transition-state theory on RPBE//r2SCAN+rVV10 run on clean Si(001)-2×1 treated in a periodic cell of four dimers, reaction Si2H6(g) → SiH3* + SiH3* (dissociative adsorption; the two halves go to facing atoms of two dimer rows) at whichever two nearby dimer atoms give the lowest path (bare Si and bare Si), surface supercell of 1.18 nm² (remark: r2SCAN+rVV10 missed its lab check on barriers; a spin crossing wasn't calculated; a state with two lone dangling bonds may have a lower, spin-polarized form) finished: log10 of the gas-surface reaction rate in s⁻¹ per free site at a reactant gas pressure of 1 Torr and 400 °C = -4.0, log10 of the gas-surface reaction rate in s⁻¹ per free site at a reactant gas pressure of 1 Torr and 600 °C = -2.6, log10 of the gas-surface reaction rate in s⁻¹ per free site at a reactant gas pressure of 1 Torr and 800 °C = -1.6, log10 of the gas-surface reaction rate in s⁻¹ per free site at a reactant gas pressure of 1 Torr and 1000 °C = -1.0
transition-state theory on r2SCAN+rVV10 run on α-cristobalite SiO2(101) with 4.9 Q3 silanols (single Si-OH) per nm², reaction O-SiMe3* + SiCl4 → O-SiCl3* + SiMe3Cl (inhibitor's displacement; following O-H* + SiMe3(NMe2) → O-SiMe3* + HNMe2; the grafted Si is bonded to one O of the surface), surface supercell of 1.63 nm² (remark: not checked against measurements) finished: log10 of the gas-surface reaction rate in s⁻¹ per free site at a reactant gas pressure of 1 Torr and 100 °C = -33.4, log10 of the gas-surface reaction rate in s⁻¹ per free site at a reactant gas pressure of 1 Torr and 200 °C = -26.5, log10 of the gas-surface reaction rate in s⁻¹ per free site at a reactant gas pressure of 1 Torr and 300 °C = -21.9, log10 of the gas-surface reaction rate in s⁻¹ per free site at a reactant gas pressure of 1 Torr and 400 °C = -18.7, log10 of the rate coefficient in s⁻¹ for crossing the barrier out of the adsorbed state at 100 °C = -27.8, log10 of the rate coefficient in s⁻¹ for crossing the barrier out of the adsorbed state at 200 °C = -19.8